Computed values

- reaction AlH3(N(CH3)3)* → AlH3* + N(CH3)3* on Al/Ni-terminated NiAl(110) precovered with 2.1 PF3 per nm², 0.94 nm² cell: harmonic transition-state theory on r²SCAN+rVV10//rev-vdW-DF2 (remark: the same calculation in rev-vdW-DF2 missed its lab check on clean surfaces' barriers; only an estimate, as no saddle converged; may be too fast, as any rise to the separated fragments isn't counted) 200 °C forward rate constant, log10(k/s⁻¹) 4.8, 300 °C forward rate constant, log10(k/s⁻¹) 6.4, 400 °C forward rate constant, log10(k/s⁻¹) 7.6, log10 γ (reaction probability per gas-phase collision with the surface, no blocking by the layer, 300 °C) 0.0
- amorphous In-Ga oxide (In:Ga = 2:1), O atom (neighbours Ga at 1.86 Å (which has 4 O), In at 2.25 Å (5 O), In at 2.35 Å (6 O), In at 2.41 Å (6 O); 2.4 Å from the defect) at an O vacancy (charge 0; the missing O was bonded to 1 In and 2 Ga; nearest metals Ga at 1.7 Å, Ga at 2.0 Å, In at 2.4 Å, In at 2.9 Å and Ga at 3.7 Å): DFT (r2SCAN) (remark: such values missed their lab check; a learned potential made the glass; it may ionize in a larger cell; the sign means little, as η is near 1) C_Q(¹⁷O) -3.57 MHz, η (EFG) 0.94
- SiC (silicon carbide) (P6$_3$mc, No. 186), interstitial B at the core of the basal 30° Shockley partial dislocation with C core atoms, 4H polytype, Burgers vector 1/3⟨1-100⟩, line along ⟨11-20⟩, glide plane (0001), core structure: glide set, with its core atoms paired along the line, one defect per 12.3 Å of line: DFT (r2SCAN) d$_{min}$(B–X) in bulk, X = any neighboring atom, charge state +1 1.74 Å, Löwdin charge of B in the bulk, charge state +1 -0.25 e
- diffusion of the interstitial H along the Σ3 (112)[1-10] symmetric tilt grain boundary in L12 Al3Sc: RPBE (remark: not checked against measurements) migration energy along [1-10] 0.51 eV, migration energy along [11-1] 0.63 eV, excess migration barrier over bulk for the easiest direction 0.36 eV, migration barrier in the easiest direction minus the bulk's, plus the segregation energy -0.32 eV
- Si (001) (2×1 phase, H-capped elsewhere), band of the bend of SiH bonded to three Si (2 modes per cell) beside the reacting site before the step H2O(g) → OH* + H* (at the two atoms of one dimer (bare Si and bare Ge)), 2.4 nm² cell: r²SCAN+rVV10 harmonic wavenumber of the lowest mode in the band 615 1/cm, harmonic frequency ω of the band's highest-frequency mode 623 1/cm
- an N vacancy with added O near the interface of SiO2 on GaN(1-100), 0.5 Å into the GaN from interface 1: HISS (remark: one site in one model; the defect moves or rebonds away from this site; includes a wider rearrangement of the stack; not checked against measurements) energy change upon passivation, with atoms supplied by or released as O$_2$ molecules and the Fermi energy at the center of the GaN bandgap (negative when exothermic) -4.67 eV, passivation reaction energy (negative if exothermic) from H2O, releasing H2 (Fermi level at mid-gap of GaN) -1.91 eV
- zincblende Si$_{0.5}$Ge$_{0.5}$ (F-43m, No. 216), complex of a germanium monovacancy and oxygen in an interstitial position, an ordered alloy, net spin 1 μB at charge -1 and 0 μB at charge -2: HISS (remark: the same atoms are lower as another defect; such values missed their lab check) vertical emission energy for radiative electron capture at charge state -1 0.13 eV, vertical absorption energy for exciting an electron from the defect at charge -2 to the conduction band 0.46 eV, vertical PL energy, valence band hole captured by the defect at q = -2 0.89 eV, vertical valence-band-to-defect transition energy, initial charge -1 1.22 eV
- cyclo-CCCHCHCH adsorption structure on CoSi$_2$(110) with Co/Si surface termination: rev-vdW-DF2 (remark: the surface itself rearranges) Bader charge on the adsorbate (net) -1.57 e, ΔΦ (after minus before adsorption) at one adsorbate per 1.21 nm² -0.49 eV, upper end of the adsorbate's harmonic vibrational spectrum 3134 1/cm
- Ar diffusion along the Rh(111)/Ti-terminated TiN(111) coincidence interface, matched at 16:13 surface cells, rotated by 13.9°, TiN strained by -0.4% and -0.4%: DFT (r2SCAN) (remark: this method missed its lab check; an idealized interface) diffusion barrier of the Ar_RhV_Rh pair along [-101] 2.26 eV, diffusion barrier of the Ar_RhV_Rh pair along [1-21] 2.26 eV
- Ir(111) with a (2×2) O adlayer at quarter-monolayer coverage in fcc hollows, band of the O-H stretch of weakly hydrogen-bonded OH bonded to two Ir (one mode per cell) at the reacting site after the step Ru(EtCp)2 → C14H17Ru* + H* (Ru(EtCp)2 dissociates at a C-H bond of an ethyl's CH3), 1.0 nm² cell: rev-vdW-DF2 (remark: the product may have lower forms) mean bond length ⟨r⟩ of the stretching bonds 0.983 Å
- α-cristobalite SiO$_2$(101) with a single-silanol density of 4.9 nm⁻², band of the bend of OH bonded to Hf and Zr (mixed with the Zr-O stretch of OH bonded to Hf and Zr; the 3rd highest in wavenumber of 3 such; one mode per cell) at the reacting site after the step Zr-O-H* + HfCl4 → Zr-O-HfCl3* + HCl (earlier: ZrCl4 binds at O-H and loses Cl as HCl, then H2O replaces the grafted group's Cl with OH, releasing HCl (three times)), 1.6 nm² cell: rev-vdW-DF2 (remark: such values missed their lab check in r2SCAN+rVV10; the product may have lower forms) harmonic frequency ω 459 1/cm
- monoclinic zirconia (P2$_1$/c, No. 14), zirconium-site nickel, charge +2, spin 1, about C1 symmetry, nucleus: Ni with 6 O at 1.84 to 2.00 Å, part of the defect, 1.92 Å from the atom with the most spin: PBEsol on HSE06 geometries (remark: a lower, rearranged state exists) Voronoi spin population of the atom 0.034 electrons